Calculated properties

WP2 (I4/mmm) | PBE+D3(BJ) | density of states within about 0.2 eV of the Fermi level: 0.548 states/eV per atom | mean Fermi velocity: 6.844 10⁵ m/s
B2 rhodium aluminide | revPBE | density of states within about 0.2 eV of the Fermi level: 0.269 states/eV per atom | mean Fermi velocity: 5.735 10⁵ m/s
Pt6TiSi2 (P-6), -1% biaxial strain in the (0001) plane | DFT (PBEsol) | density of states within about 0.2 eV of the Fermi level: 0.221 states/eV per atom | energy relative to the unstrained cell: 1.466 meV/atom | mean in-plane stress, positive in tension: -1.639 GPa
KScPb2O6 (Amm2, orthorhombic) | PW91 (remark: doubtful) | density of states within about 0.2 eV of the Fermi level: 0.076 states/eV per atom
Cr4MoN5 (P-6m2, hexagonal) | DFT (LDA) | density of states within about 0.2 eV of the Fermi level: 0.671 states/eV per atom
ordered ZnS0.5Se0.5 (R-3m, rhombohedral) | DFT (PBEsol) | density of states within about 0.2 eV of the Fermi level: 0.180 states/eV per atom | mean Fermi velocity: 3.747 10⁵ m/s
ordered GaP0.5Sb0.5 (Cm, monoclinic) | DFT (r2SCAN) | density of states within about 0.2 eV of the Fermi level: 0.318 states/eV per atom
EuIn2Si2 (P4mm), -1.2% uniaxial strain along [001] | DFT (PBEsol) (remark: doubtful: the k-mesh, or the interpolation on it, may be too coarse) | density of states within about 0.2 eV of the Fermi level: 0.495 states/eV per atom | spin polarisation near the Fermi level: 56.16 %
TaAsI (P-6m2, hexagonal) | PBE+D3(BJ) | density of states within about 0.2 eV of the Fermi level: 0.521 states/eV per atom
RuCu2Al (P4/mmm) | DFT (PBE) | density of states within about 0.2 eV of the Fermi level: 0.690 states/eV per atom | mean Fermi velocity: 3.199 10⁵ m/s
ordered Hf0.2Zr0.4Ti0.4N (R-3m, rhombohedral), -2.4% biaxial strain in the (0001) plane, other dimensions held | DFT (PBEsol) | density of states within about 0.2 eV of the Fermi level: 0.355 states/eV per atom | energy relative to the unstrained cell: 26.45 meV/atom | mean in-plane stress, positive in tension: -17.07 GPa
Au2NiSn (F-43m) | DFT (LDA) | density of states within about 0.2 eV of the Fermi level: 0.507 states/eV per atom | mean Fermi velocity: 6.857 10⁵ m/s